Simulation summary

CuS2C2O6F6 (space group P-1, #2) by rev-vdW-DF2 -> net spin moment 0.06 μB per atom
TaWNb2Si4P4 (space group I4mm, #107) by DFT-PBEsol -> cell volume per atom 14.6 Å3/atom
NbW3SSe7 (space group P3m1, #156), at p = 4.5 GPa by HSE06+D3(BJ) -> calculated VBM–CBM gap 0.00 eV
Ba4Rh2Au2CN (space group I4/mmm, #139) by r2SCAN+SOC -> DOS near E_F (about ±0.2 eV) 0.315 states/eV per atom
C2H4P4 (space group Cc, #9) by rVV10 -> reciprocal of the direction-averaged inverse hole effective mass 0.904 m₀
In2TiCl6 (space group P-3m1, #164) by DFT-r2SCAN (remark: doubtful: it includes the strain energy of another functional's geometry) -> ΔE_f -1.48 eV atom⁻¹
BaSrAgBi (space group F-43m, #216), -2% isotropic strain within the (111) plane by DFT-PBEsol -> elastic strain energy 5.493 meV/atom, average in-plane normal stress (+ tensile, − compressive) -1.266 GPa
Cu2PbSnSeTe3 (space group Ama2, #40) by DFT-r2SCAN -> ΔE_f -0.21 eV atom⁻¹
MoCo3Si2 (space group P4/mmm) by SevenNet-l3i5 (machine-learned potential) -> ΔE_f -0.39 eV atom⁻¹
Zn3SeTe2 (space group C222), -0.75% biaxial strain in the (001) plane by DFT-HSE06 -> calculated VBM–CBM gap 1.24 eV
Ta3MoC4 (space group I4/mmm) by r2SCAN+SOC -> DOS near E_F (about ±0.2 eV) 0.390 states/eV per atom
Ni7Ga (space group I4/mmm, #139) by DFT-PBEsol -> cell volume per atom 10.7 Å3/atom